First-principles data

| Formula | Symmetry | Case | Theory | Result | measured |
|---|---|---|---|---|---|
| Na2Bi2O3Se | Imm2 | - | MACE-MPA-0 (machine-learned potential) | lowest optical-branch frequency at the BZ center (negative for an imaginary mode) -223.8 cm^-1 | - |
| Mn3BN3 | P4/mmm | - | HSE03 | highest spin moment of any atom 3.530 μ_B | - |
| YScTaNbO8 | P2 | uniaxially strained by -2.4% along [001] | r2SCAN | electron effective mass m* 2.22 m_0 | - |
| Al | Fm-3m | - | PBE | near-Fermi-level density of states (DOS, window half-width ≈ 0.2 eV) 0.389 states/eV per atom; mean Fermi speed 15.00 10⁵ m/s; polycrystalline shear modulus in the Voigt-Reuss-Hill approximation 32.18 GPa; modulus of elasticity (Hill average) 84.94 GPa; single-crystal elastic constant C11 114.9 GPa; single-crystal elastic constant C12 60.32 GPa | shear modulus 25.5 GPa (polycrystal, 293 K), Young's modulus 68 GPa, C11 108.2 GPa (single crystal, 293 K, isothermal), C12 63 GPa (single crystal, 300 K) |